DFT results

Compound	Space group	Method	Density of states within about 0.4 eV of the Fermi level [states/eV per atom]
WSbS₅	C2/c	DFT (LDA)	0.392